{"formula": "triiron nitride", "sg": "C222_1, no. 20", "xc": "r²SCAN", "E_f [eV per atom]": -0.02}
{"formula": "Sc2Rh5Te", "sg": "Pbam, no. 55", "xc": "r²SCAN", "E_f [eV per atom]": -0.82}